Computed values

r2SCAN run on Sr₂Pd₄PSb₃ (#115), substitutional Cd on the Sb site (Cd_Sb) (4-fold site), 1/12 substitution finished: substitution energy = 0.61 eV
r2SCAN run on Hf₄RhAu (#123), neutral Rh-site vacancy (V_Rh), 24-site supercell, all Δμ = 0 relative to the elemental phases finished: defect formation energy = 2.64 eV
HSE06 run on Pd₇In₃ (#12), neutral Pd-on-In antisite (Pd_In) (next to 12 Pd), 30 atoms/cell finished: density of states within about 0.4 eV of the Fermi level = 0.283 states/eV per atom
PBEsol run on CsLiCdO₂ (#2), (010) slab, film thickness 22.5 Å finished: electron affinity = 2.37 eV
r2SCAN run on Ba2LaNbO6 (C2/m), H substituting for O (5-fold site), 1 in 24 finished: lattice constant a = 10.53 Å, lattice constant b = 6.097 Å, lattice constant c = 6.167 Å, mean distance from the doped site to its nearest neighbour = 2.104 Å, change in volume per atom = 0.248 %
r2SCAN+rVV10 run on SrCaAg (I4mm), (100) surface, 9.5 Å film finished: work function = 3.11 eV
r2SCAN+SOC run on Sc2Rh3Ga (P-3m1), (10-10) surface, 7.6 Å film finished: calculated band gap = 0.00 eV
PBEsol run on Au₅Ag (#38), neutral Au-site vacancy (V_Au) (site 2 of 5), 36 atoms/cell finished: density of states within about 0.4 eV of the Fermi level = 0.311 states/eV per atom
HSE06 run on orthorhombic NiSe₂, (001) slab, film thickness 3.6 Å finished: ionization potential = 5.39 eV
HSE06 run on Fe₂Co₃PtNi₂ (#65) (remark: doubtful: the cell isn't fully relaxed) finished: calculated band gap = 0.00 eV
PBEsol run on Ta₂Nb₄Al₇ (#166) finished: energy of formation = -0.29 eV per atom
DD-RSH-CAM run on Fr2Ag2HfSe4 (C2), Au substituting for Ag (site 1 of 2), 1 in 8 finished: calculated widest gap near the Fermi level = 3.113 eV, calculated gap between filled and empty levels = 3.113 eV
r2SCAN+rVV10 run on ZnIrF6 (R-3), Nb substituting for Ir, 1 in 4 (remark: doubtful: it includes the strain energy of another functional's geometry) finished: substitution energy = -9.13 eV
r2SCAN run on Y3Sc2In3N8 (Cm), Mg substituting for Sc (site 2 of 2), 1 in 4 finished: lattice constant a = 21.65 Å, lattice constant b = 3.355 Å, lattice constant c = 5.770 Å, mean distance from the doped site to its 6 nearest neighbours = 2.347 Å, change in volume per atom = -0.110 %
LDA run on ordered HgS₀.₅Te₀.₅ (#122), neutral F interstitial (Fᵢ), 32-site supercell, all Δμ = 0 relative to the elemental phases (remark: doubtful: it includes the strain energy of another functional's geometry) finished: defect formation energy = -1.30 eV
SevenNet-l3i5 (machine-learned potential) run on In₆Al₂PtO₈ (#225) finished: bulk modulus = 127 GPa
optB88-vdW run on WMoSSe₃ (#25), neutral Mo-on-Se antisite (Mo_Se) (site 2 of 3), 48-site supercell, all Δμ = 0 relative to the elemental phases (remark: doubtful: it includes the strain energy of another functional's geometry) finished: defect formation energy = 4.65 eV
HSE06 run on Nb₂VCr₂₁ (#12) finished: volume = 11.7 Å³ per atom
N12 run on TiPt₄S₃Se₇ (#156), neutral Se-on-S antisite (Se_S) (site 3 of 3), 45-site supercell, all Δμ = 0 relative to the elemental phases (remark: doubtful: it includes the strain energy of another functional's geometry) finished: defect formation energy = -0.19 eV
PBEsol+D3(BJ) run on LaSbP₂ (#8), (010) slab, film thickness 11.9 Å finished: ionization potential = 4.36 eV
HSE06 run on Zr₆MnIn₂ (#189), neutral In-on-Zr antisite (In_Zr) (14-fold site), 27 atoms/cell finished: density of states within about 0.4 eV of the Fermi level = 0.785 states/eV per atom
HSEsol run on Hf₂NiSi₂ (#12), (010) slab, film thickness 5.8 Å finished: density of states within about 0.2 eV of the Fermi level = 0.529 states/eV per atom
r2SCAN+D3(BJ) run on TaNb2MoS8 (P-6m2) finished: lattice constant a = 3.291 Å, lattice constant c = 24.51 Å
PBEsol run on A15 Ti₃Au, substitutional Ta on the Ti site (Ta_Ti), 1/24 substitution finished: substitution energy = 0.29 eV
PBEsol+SOC run on UPt3 (P63/mmc), (0001) surface, 9.9 Å film (remark: doubtful) finished: work function = 4.44 eV
HSE06 run on MoRh₃Zn₂ (#123), (101) slab, film thickness 8.2 Å finished: work function = 4.16 eV
PBEsol run on SrLa₅Au₆ (#65) (remark: without LO-TO splitting) finished: top optical phonon = 130 cm⁻¹
PBEsol run on Ca₃Sc₂HfAs₆ (#12), (010) slab, film thickness 11.8 Å finished: surface energy = 0.88 J/m²
HSE06 run on AlSb (#8), (010) slab, film thickness 8.0 Å (remark: doubtful: it includes the strain energy of another functional's geometry) finished: surface energy = 0.09 J/m²
WC run on BaBi₅ (#71), (100) slab, film thickness 7.6 Å finished: density of states within about 0.2 eV of the Fermi level = 0.726 states/eV per atom
BEEF-vdW run on Ti2Co (I4/mmm) (remark: doubtful: it includes the strain energy of another functional's geometry) finished: energy of formation = -0.27 eV per atom
HISS run on K₂NaGaAs₂, thin film exposing the (010) face, around 7 angstroms thick, outermost potassium swapped out for cesium finished: calculated smallest direct gap = 1.070 eV